Calculated properties

Crystal, Space group, Case, Functional, Remark, Result
rhombohedral ordered In₀.₈Ga₀.₂P₀.₂As₀.₈, #160, +4.5% biaxial strain in the (0001) plane, r2SCAN, -, "strain energy 39.88 meV atom⁻¹; average in-plane normal stress (+ tensile, − compressive) 4.936 GPa"
monoclinic TiRhCu, #15, -, r2SCAN, -, shortest Rh–X distance (X in the first shell) 2.513 angstrom; distance from rhodium to the furthest atom in its first coordination sphere 3.021 angstrom
orthorhombic W₂Mo₄CoRu₃, #38, -, SevenNet-l3i5 (machine-learned potential), -, polycrystalline shear modulus in the Voigt-Reuss-Hill approximation 75.35 GPa; Hill-averaged Young's modulus 207.6 GPa; maximum zone-centre phonon frequency ω_max of the modelled cell 216.4 cm⁻¹; Voigt-Reuss-Hill Poisson ratio ν_VRH 0.378; longitudinal sound velocity vl (polycrystalline) 5.556 km/s; S-wave velocity of the polycrystalline material 2.463 km/s
cubic KSrHgSb, #216, -, PBEsol, -, directionally averaged hole effective mass (harmonic mean) 0.350 m_0; polycrystalline shear modulus in the Voigt-Reuss-Hill approximation 19.59 GPa; Hill-averaged Young's modulus 47.70 GPa; C11 50.96 GPa; C12 16.69 GPa
monoclinic calcium tungstate, #13, "+1.6% biaxial strain in the (100) plane, other dimensions held", vdW-DF-cx, -, theoretical bandgap 3.15 eV
tetragonal MgCuGa, #107, -, r2SCAN, -, theoretical bandgap 0.00 eV
LaRu2BGe2, P4/mmm, -, PBEsol, -, V/N 16.0 Å³ per atom
monoclinic ordered Hf₀.₅Ti₀.₅O₃, #6, -, AK13, doubtful, effective mass of electrons 4.01 m_0